{"formula": "Pb₃Sn₂Se₂Te₃", "sg": "I4mm, tetragonal", "case": "pressure: 6 GPa", "xc": "PET-OMat-S (machine-learned potential)", "volume [Å^3/atom]": 28.9}
{"formula": "CoB", "sg": "Pnma, orthorhombic", "case": "-2.4% [100] uniaxial strain", "xc": "DFT-LDA", "computed band-gap energy [eV]": 0.00, "measured": "unstrained CoB (Pnma): band gap = 0 eV (a metal, no gap)"}